Computed values

- wurtzite InSb: PET-MAD-S 1.6 (machine-learned potential) formation energy from the elements -0.2 eV atom⁻¹ [lab value: InSb (cubic, F-43m): formation enthalpy -30.5 kJ/mol (298 K)]
- monoclinic CoSeCl (#12): r2SCAN+rVV10 (remark: doubtful) effective mass of electrons 0.74 m₀
- orthorhombic GeV5C5Sn (#25): DFT-PBEsol total magnetic moment per atom 0.2 μB per atom
- rhombohedral ZnScInO4 (#160), -1% isotropic strain within the (0001) plane: DFT-r2SCAN effective mass of electrons 0.29 m₀
- Ga5AlN3As3 (P3m1): DFT-r2SCAN formation energy from the elements -0.3 eV atom⁻¹
- trigonal Ni3Fe2Ge (#164), under 3 GPa pressure: DFT-PBEsol relative volume variation -1.565 %
- TiSn2S5Se (Cm): TM effective mass of electrons 1.20 m₀
- TiFeNiGa (F-43m): DFT-r2SCAN (remark: not the ground state) incompressibility 166 GPa
- tetragonal AgCu2Zn (#123): DFT-HSE06 elastic tensor component C13 95.99 GPa, elastic tensor component C33 131.6 GPa, elastic tensor component C44 61.62 GPa, Poisson's ratio (Voigt–Reuss–Hill average) 0.341, polycrystalline longitudinal sound velocity 4.221 km/s, vt (polycrystal) 2.075 km/s
- rhombohedral Nb2Pb3O8 (#166): DFT-HSE06 mean atomic volume 16 A^3/atom
- MoSSe, sheet: SCAN (remark: doubtful) electron affinity 4.6 eV
- orthorhombic B6NP5 (#25), -1.5% isotropic strain within the (001) plane: DFT-r2SCAN absorption edge at α = 10 μm⁻¹ 3.771 eV, power reflection coefficient at 589 nm 26.31 %, index of refraction at 589 nm 3.106, k (589 nm) 0.022, index of refraction at 193 nm 4.228, k (193 nm) 2.672